Cs3TlCd2Ti2O8 [P-4] was studied in DFT-PBEsol (remark: doubtful: the cell and its end members may not have kept one structure), where its alloy formation enthalpy from the I-4 parent compounds Cs2CdTiO4 and Tl2CdTiO4 equals 0.915 meV atom⁻¹.